DFT results

compound	symmetry	method	formation energy per atom [eV per atom]
MgAgCu	Imma	PET-MAD-S 1.6 (machine-learned potential)	-0.08
VSi3C4	P3m1	MACE-MPA-0 (machine-learned potential)	-0.18